formula & symmetry & case & method & remark & result & measured \\
\hline
HfMoCo2Si2 & Pmc21 & - & r2SCAN+rVV10 & - & bulk elastic modulus 224 GPa & - \\
Ca$_7$GeTe$_8$F$_{48}$ & Imm2, No. 44 & - & r2SCAN & - & crystallographic density D$_x$ 3.13 g/cm3; energy above the lowest-energy combination of other phases 107 meV per atom; E$_{coh}$ 4.04 eV per atom & - \\
VAl$_2$O$_4$ & Imma, No. 74 & neutral vanadium monovacancy, V-rich & r2SCAN+U & - & formation energy 0.54 eV & - \\
α-bismuth sesquioxide & - & - & HSE06 & - & calculated direct band gap 3.69 eV; calculated band gap including spin-orbit coupling 3.27 eV; crystallographic density D$_x$ 9.08 g/cm3; energy above the lowest-energy combination of other phases 7 meV per atom & band gap = 2.8 eV (approximate), density = 9.4 g/cm³ (α, X-ray density); Bi2O3 (β, tetragonal, P-421c): band gap = 2.58 eV \\
Ti$_2$TaC$_2$Bi & P6$_3$/mmc, No. 194 & (0001) surface & r2SCAN & - & E$_{surf}$ 0.51 J m⁻² & - \\
Ti$_4$HfN$_5$ & C2/m, No. 12 & - & r2SCAN & - & bulk elastic modulus 278 GPa & - \\
Pb$_2$HfSc$_2$N$_2$ & P-3m1, No. 164 & - & r2SCAN & the magnetic order is undecided & net magnetization 0.00 μ_B/atom & - \\
MoZnN$_2$ & P6$_3$mc, No. 186 & (10-10) surface & r2SCAN & - & E$_{surf}$ 2.05 J m⁻² & - \\
W$_2$B$_2$C & P6$_3$/mmc, No. 194 & - & r2SCAN & - & average volume per atom 9.9 Å³/atom & - \\
Rb4V2O7 & P-3m1 & - & r2SCAN & - & bulk elastic modulus 24 GPa & - \\
Mg9Ni7Sn8 & F-43m & - & r2SCAN & - & shear modulus 35 GPa; modulus of elasticity in tension 92 GPa & - \\
Al$_2$BeMgSi$_2$N$_6$ & Pc, No. 7 & - & r2SCAN & - & calculated E$_g$ 5.30 eV & - \\
YHfPd6 & R-3m & - & r2SCAN & - & calculated E$_g$ 0.00 eV & - \\
CdCu$_2$SiSe$_4$ & I-42m, No. 121 & - & HSE06 & - & calculated E$_g$ 1.52 eV & - \\
Zn$_8$Ge$_3$SiO$_{16}$ & P-4m2, No. 115 & - & HSE06 & - & calculated E$_g$ 3.67 eV & - \\
GaOF & Pnma, No. 62 & - & HISS & - & calculated bandgap energy E$_g$ from HISS 6.26 eV; calculated E$_g$^dir − E$_g$ (HISS) 0.00 eV & - \\
Cu$_7$Si$_2$ & C2/c, No. 15 & - & r2SCAN & - & average volume per atom 11.6 Å³/atom & - \\
Rb$_3$AsSe$_4$ & Pnma, No. 62 & (001) surface & r2SCAN & - & E$_{surf}$ 0.20 J m⁻² & - \\
normal spinel magnesium orthostannate & - & (110) surface & r2SCAN & - & ionization potential 5.90 eV & - \\
Ag$_2$IF & Cmce, No. 64 & - & r2SCAN+rVV10 & - & net magnetization 0.00 μ_B/atom & - \\
Hg$_9$Rh$_{12}$Ru$_3$Pr$_4$B$_8$ & P6/mmm, No. 191 & - & r2SCAN & - & formation energy per atom -0.48 eV per atom & - \\
BaY2Hf3Te3 & I4/mmm & - & r2SCAN & - & shear modulus 28 GPa; modulus of elasticity in tension 72 GPa & - \\
SnTiNi$_2$ & P4/mmm, No. 123 & - & r2SCAN & - & crystallographic density D$_x$ 8.12 g/cm3; energy above the lowest-energy combination of other phases 189 meV per atom; E$_{coh}$ 4.61 eV per atom; D(E$_F$) 0.40 per eV per atom & SnTiNi2 (AlCu2Mn type, Fm-3m): density = 8.35 g/cm³ (powder, X-ray density) \\
PtPd$_2$As$_6$ & P2$_1$/c, No. 14 & - & r2SCAN+rVV10 & - & shear modulus 80 GPa; modulus of elasticity in tension 201 GPa & - \\
ReNb$_7$Ta$_7$RhO$_{40}$ & Cm, No. 8 & - & G0W0 with spin-orbit coupling & - & calculated E$_g$ 2.25 eV & - \\
Al$_2$ZnCa$_2$Si$_3$ & P3m1, No. 156 & - & r2SCAN & - & net magnetization 0.00 μ_B/atom & - \\
LuAG (lutetium aluminium garnet) & - & ion: Cu, by: interstitial, directions: 1 & a search for hops corrected in HSE06 (with a learned potential, which alone relaxed some or all structures) & - & HSE06 migration barrier of interstitial Cu along the lowest-energy path 0.52 eV & - \\
Co$_6$Mn$_5$Si & Immm, No. 71 & - & r2SCAN & - & formation energy per atom -0.24 eV per atom & - \\
Sn$_2$In$_2$Ba$_3$Br$_2$ & P6$_3$/mmc, No. 194 & - & r2SCAN+rVV10 & - & average volume per atom 35.1 Å³/atom & - \\
Hf$_2$BN & R3m, No. 160 & (0001) surface & r2SCAN & - & E$_{surf}$ 2.44 J m⁻² & - \\
2H-gallium(III) antimonide & - & (10-12) surface & r2SCAN+rVV10 & may be polar & E$_{surf}$ 0.82 J m⁻² & - \\
GaInAs$_2$ & P-42c, No. 112 & - & HSE06 & - & calculated E$_g$ 0.70 eV & Ga0.5In0.5As (alloy): band gap = 0.8 eV (polycrystal, 100 K, direct, n = 5e16 to 2.5e18 cm-3, photoconductivity) \\